First-principles data

The reaction HfI4* → HfI4(g) at the added Hf atom (originally bonded to 6 F) on HfF₄(100) with an extra HfF₄ formula unit (surface area of 1.52 nm² per cell) was studied in HSE06-D3(BJ)//r2SCAN+rVV10 (remark: not checked against measurements), where its desorption energy of the etch product equals 1.47 eV.
Within PBE0-D3(BJ)//ωB97X-D3(BJ), the gas-phase dissociative ionization e⁻ + V(NtBu)I3 → VI3 + NtBu⁺ (rearranged) + 2 e⁻ (remark: not checked against measurements; the double hybrid and the other functionals disagree) is found to have a thermochemical threshold energy at 0 K of 9.72 eV.
Within transition-state theory on HSE06//r2SCAN+rVV10 with r2SCAN+rVV10's prefactor, a lone Cr atom adsorbed on H-covered Si(100)-2×1 (two H per dimer, one on each Si atom) (remark: the same calculation in r2SCAN+rVV10 missed its lab check on barriers; the adatom is metastable, as it's lower once it enters or rearranges the surface; it lies within the top layers, so is no ordinary adatom; may depend on the cell and k-mesh; only a scale, as the barrier is under 3 kT) is found to have a rate per path of hopping in the easiest direction (400 °C) of 2.4e+11 s⁻¹.
SiH₃Cl on NbSi₂(101̄2) with Si termination and an Nb precoverage of 16.9 per nm² (in-plane cell area 1.53 nm²) was studied in optB88-vdW//rev-vdW-DF2 (remark: the same calculation in rev-vdW-DF2 missed its lab check on clean surfaces; an adsorbed state may be short-lived; it may split as it lands; the layer has a lower arrangement that the search missed; the layer is metastable), where its adsorption energy (negative if bound) equals -2.34 eV.
Within HSE06 on r2SCAN geometries, a Ga atom (bonded to 4 O; 3.69 Å from the defect) at an O vacancy (charge 0; the missing O was bonded to 1 In, 1 Ga and 1 Zn; nearest metals Ga at 1.7 Å, In at 1.8 Å, Zn at 1.9 Å, Ga at 3.7 Å and In at 4.0 Å) in amorphous In-Ga-Zn-O (In:Ga:Zn = 1:2:1) (remark: such values missed their lab check; a learned potential made the glass) is found to have a quadrupole coupling C_Q of ⁷¹Ga of 15.9 MHz.
O on Se's site next to a vacancy of W in 2H-WSe2 (P63/mmc) (2H polytype, at the measured lattice, charge -2, C1 but nearly Cs symmetry, local vibrational mode: the 3rd highest of 3) was studied in RPBE (remark: the ground state's spin is unsure; may lie within the host's longitudinal optical band), where its harmonic wavenumber (72-site cell, one k-point) equals 307 cm-1.
A zirconium–zinc defect pair (Zr_Al–Zn_Al) in w-aluminum nitride (charge -1, spin 1/2, about Cs symmetry, nucleus: Al with 4 N at 1.87 to 1.88 Å, 2.95 Å from the atom with the most spin, mean of 2 alike) was studied in DD-PBE0 on HSE06 geometries (remark: the isotropic part lacks core polarization), where its isotropic ²⁷Al hyperfine coupling a equals 13.9 MHz and its axial ²⁷Al hyperfine coupling b (A∥ = a + 2b) equals 0.56 MHz.
A fluorine–calcium defect pair (Fᵢ–Ca_Ga) in wurtzite gallium(III) nitride (charge -1, C1 symmetry, local vibrational mode: the 2nd highest of 9, mostly of atoms other than the defect's F) was studied in RPBE at r2SCAN's lattice (remark: may lie within the host's longitudinal optical band), where its harmonic wavenumber equals 774 cm-1.
Zn on Ti's site in tetragonal SrTiO3 (I4/mcm) (net spin 1 μB at charge -1 and 0 μB at charge -2) was studied in HSE06 hybrid DFT (remark: one charge is never the lowest (negative U); depends on the cell's size; may include a distortion of the host itself; such energies were too low in their lab check), where its vertical emission energy if radiative (electron capture at charge -1) equals 1.57 eV and its vertical photoionization energy (hole release from charge -1) equals 1.78 eV.
Within HSE06 hybrid DFT, Ni on Zn's site in ZnTe (F-43m) (in its lowest form at each charge) (remark: not checked against measurements) is found to have a transition level above valence band (0/-1) of 1.03 eV, a pressure coefficient of the transition level's height above the valence band (0/-1) of -29 meV/GPa and a pressure coefficient of the transition level's depth below the conduction band (0/-1) of 138 meV/GPa.
Within DFT (PBEsol), Mg_5 on the (101) face of α-cristobalite SiO₂, single silanol number 4.9 OH/nm² (lowest-energy isomer identified, without surface reaction) (remark: the same calculation in r2SCAN+rVV10 missed its lab check; may include a change of the surface itself) is found to have a binding energy per atom against isolated adatoms (positive if bound) of 0.48 eV, an energy to detach one atom as an isolated adatom of 0.56 eV, an energy per atom relative to the bulk metal of 1.05 eV, a binding energy per atom against free atoms (positive if bound) of 0.66 eV and an energy to split into adsorbed clusters of 3 and 2 atoms of 1.63 eV.
Within r2SCAN with semicore states, an O atom (bonded to 2 In and 2 Zn at 1.96 to 2.16 Å) in amorphous ternary oxide containing indium and zinc in a mole ratio of 1 to 2 (quenched, defect-free, sample ID 4) (remark: such values missed their lab check; a learned potential made the glass) is found to have a quadrupole coupling C_Q of ¹⁷O of 0.76 MHz.
Within RPBE on rescaled r2SCAN geometries, a free-standing 0.63 nm diameter [0001] nanowire of Pd₂Al₃ (#164) (10 atoms per unit cell, composition Al₆Pd₄) is found to have a density of states at the Fermi level (broadened, with the Fermi level inside its gap) of 0.0070 states/(eV atom).
Vacancy-mediated migration of molybdenum in divanadium nitride (V₂N) (#162) (on the V sublattice, in a pair with one V vacancy) was studied in RPBE on r2SCAN geometries (remark: not checked against measurements; a lower path may be missing; activation energies built on it missed their lab check), where its migration barrier (within the (001) plane) equals 2.57 eV, its upper bound on the migration barrier (in all three dimensions) equals 3.11 eV and its top of the highest hop in which the guest moves (above the lowest guest-vacancy pair) equals 2.50 eV.
Within RPBE//r2SCAN+rVV10, the reaction MeOH → OMe* + H* (dissociative adsorption) on bare anatase TiO2(101) (1.16 nm² cell) (remark: not checked against measurements) is found to have an adsorption energy before reaction (negative if bound) of -0.41 eV and a reaction energy (from the separated reactants to the product) of -0.23 eV.
Dissolved Ir in nickel disilicide (NiSi₂) (#225) (chemical potentials bounded by the elemental phases or spontaneous vacancy formation, competing compounds not considered) was studied in r2SCAN meta-GGA (remark: not checked against measurements), where its equilibrium activation energy of diffusion as an interstitial, from its most stable site (Ni-rich) equals 5.23 eV and its equilibrium activation energy of diffusion as an interstitial, from its most stable site (Si-rich) equals 5.57 eV.
Within LAK with a full core hole on r2SCAN geometries, an O atom (neighbours Ga at 1.80 Å (which has 4 O), Ga at 1.86 Å (4 O), Zn at 1.99 Å (4 O)) in amorphous ternary oxide containing gallium and zinc in a mole ratio of 5 to 1 (pristine, quenched model 3, 1 eV broadening, energies calibrated against the measured ZnO peak) (remark: such values missed their lab check; a learned potential made the glass) is found to have an onset of the O K-edge absorption (where the cross-section reaches 0.25 Mb) of 532.39 eV, a centroid of the O K-edge absorption (over 528 to 548 eV) of 538.68 eV, a peak energy of the O K-edge absorption (1st of 3 peaks) of 534.2 eV, a peak energy of the O K-edge absorption (2nd of 3 peaks) of 535.5 eV and a peak energy of the O K-edge absorption (3rd of 3 peaks) of 544.3 eV.
Within r2SCAN meta-GGA, O vacancy with added H near the amorphous ZrO₂/amorphous Al₂O₃ interface (5.4 Å deep in a-ZrO₂, measured from interface 1) (remark: one site in one model; not checked against measurements) is found to have a binding energy (positive if bound) relative to a free H atom (charge +1 before and after) of 3.42 eV.
near-interface Ga vacancy in a pseudomorphic Al₀.₅Ga₀.₅N/GaN(0001) heterostructure (4.2 Å into GaN from interface 2, N-polarity (0001̄) face of GaN touching Al₀.₅Ga₀.₅N, 4 bonds to N) was studied in HSE06 hybrid DFT (remark: one site in one model; a metastable level; the defect moves or rebonds away from this site; this method missed its lab check), where its vertical level above valence band of GaN (charge +3 to +2) equals 2.21 eV, its relaxation energy after the vertical transition (charge +3 to +2) equals 1.27 eV, its vertical level above valence band of GaN (charge +2 to +3) equals -0.26 eV, its relaxation energy after the vertical transition (charge +2 to +3) equals 1.20 eV and its mass-weighted displacement ΔQ between the charge states (+3/+2) equals 8.3 amu^½ Å.
An O atom (in Cl2MoO2; bonded to Mo) of reacted MoO2Cl2 (turned into Cl2FMoO2 (with F from the slab, on F and Sn)) on fluorinated rutile-type SnO₂(110) with 4.7 F/nm² in on-top sites and 4.7 F/nm² in bridge sites (adsorbate coverage of 0.78 per nm²) was studied in r2SCAN+rVV10 (remark: other products may be lower), where its bond length O-Mo equals 1.65 Å and its height above the adsorbate-free surface's top heavy atom equals 2.7 Å.
Within HSE06 on r2SCAN+rVV10 geometries, zinc-blende-type AlN alloyed with Fe at a cation fraction of 8.33% (0 GPa, Al₄₄Fe₄N₄₈ quasirandom supercell, single configuration) (remark: not checked against measurements) is found to have an energy relative to the wurtzite phase of 49.9 meV per formula unit.
a bilayer of H-WSTe (S-W-Te from the bottom) in AbA BcB stacking (atomic planes listed from the bottom, A/B/C for anions and a/b/c for cations) was studied in r2SCAN+rVV10 (remark: not checked against measurements; rough, as the gap is nearly or fully closed), where its electrostatic potential step (vacuum above minus below) equals 2682.8 mV and its electron transfer from the lower layer to the upper equals 7.52 ×10¹² cm⁻².
Within transition-state theory on RPBE with r2SCAN+rVV10's prefactor, a single Pt adatom at a triangular-microfacet step edge (B step) on the (0001) face of Os (remark: the same calculation in r2SCAN+rVV10 missed its lab check on barriers) is found to have a rate per path of hopping along the step's foot (25 °C) of 7.1 s⁻¹, a rate per path of hopping along the step's foot (100 °C) of 1200 s⁻¹, a rate per path of hopping along the step's foot (250 °C) of 400000 s⁻¹ and a rate per path of hopping along the step's foot (400 °C) of 1e+07 s⁻¹.
A zinc interstitial defect in diamond (carbon) (atoms exchanged with reservoirs of the pure elements) was studied in rev-vdW-DF2 with HSE06 band edges (remark: a lower state may be missing; not checked against measurements), where its formation energy with Fermi level in mid gap equals 18.19 eV and its most stable charge with Fermi level in mid gap equals 0.00 e.